Calculated properties

When a free-standing 2D crystal of Al2B4N5P [R3] (number of layers: 1) is calculated with rev-vdW-DF2, the cleavage energy Ecl is 0.5 J/m^2.
We ran HSE12s on a neutral rhodium self-interstitial (Rh_i) in Al11RhLa [P-1] (periodic cell with 26 atoms) and found that its density of states within about 0.4 eV of the Fermi energy is 0.315 states/eV per atom.